Calculated properties

Ni3In2O6 (C2/m); r2SCAN+U; magnetic moment 0.00 μB per atom
Pd$_2$MgEu (Fm$\bar{3}$m); PBE; magnetic moment 0.00 μB per atom
Mn2SiTe4 (P-4m2); r2SCAN+rVV10; magnetic moment 0.00 μB per atom
V$_2$Ag$_2$F$_{15}$ (P$\bar{1}$); r2SCAN+U; magnetic moment 0.00 μB per atom
PdOs$_8$W (Amm2); PBE; magnetic moment 0.00 μB per atom
ReMn$_2$CoO$_6$ (R3); r2SCAN+U; magnetic moment 0.00 μB per atom
lithium hydride (F$\bar{4}$3m); PBE; magnetic moment 0.00 μB per atom
Sr2CuO4 (I4/mmm); r2SCAN+rVV10; magnetic moment 0.00 μB per atom
cubic Laves phase LuCo2 (Fd-3m); r2SCAN; magnetic moment 0.73 μB per atom
dibarium ferrite (Imma); r2SCAN+U; magnetic moment 0.00 μB per atom
vacancy-ordered double perovskite ZrRb$_2$I$_6$; r2SCAN+rVV10; magnetic moment 0.00 μB per atom
Be$_2$MgF$_6$ (I$\bar{4}$2m); r2SCAN; magnetic moment 0.00 μB per atom
SnB$_2$O$_3$F$_2$ (P31m); PBE; magnetic moment 0.00 μB per atom
chromium(III) fluoride (R$\bar{3}$); r2SCAN+U; magnetic moment 0.75 μB per atom
CdBiO$_2$I (Cmcm); r2SCAN+rVV10; magnetic moment 0.00 μB per atom
ThRhH5 (Pmc21); r2SCAN; magnetic moment 0.00 μB per atom
delafossite CuRhO2 (R-3m); r2SCAN; magnetic moment 0.00 μB per atom
Ca2PoI2 (R-3m); rev-vdW-DF2; magnetic moment 0.00 μB per atom
Fe3O4F (Cc); r2SCAN; magnetic moment 0.00 μB per atom
GaCsO$_2$ (C2/c); r2SCAN; magnetic moment 0.00 μB per atom
Cs3Sc2Br9 (R3m); r2SCAN+rVV10; magnetic moment 0.00 μB per atom
CoMnFe2O6 (R3); HSE06; magnetic moment 0.00 μB per atom
CrLiS (F$\bar{4}$3m); r2SCAN; magnetic moment 0.00 μB per atom
Na$_3$AlB$_2$O$_6$ (P$\bar{1}$); r2SCAN; magnetic moment 0.00 μB per atom
full-Heusler GaNbFe$_2$ (Fm$\bar{3}$m); PBE; magnetic moment 0.00 μB per atom
inverse trirutile WCr$_2$O$_6$; r2SCAN; magnetic moment 0.00 μB per atom
RuCrCl$_6$ (R$\bar{3}$); r2SCAN+U (remark: the magnetic order is undecided); magnetic moment 0.25 μB per atom
CoLuGe (Pnma); r2SCAN; magnetic moment 0.00 μB per atom
AlLiK$_2$H$_6$ (Fm$\bar{3}$m); PBE; magnetic moment 0.00 μB per atom
Sr2ThS3 (P63/mmc); r2SCAN+rVV10; magnetic moment 0.00 μB per atom
PdFe$_7$ (Im$\bar{3}$m); r2SCAN; magnetic moment 2.48 μB per atom
wurtzite cadmium sulfide (P6$_3$mc); r2SCANh; magnetic moment 0.00 μB per atom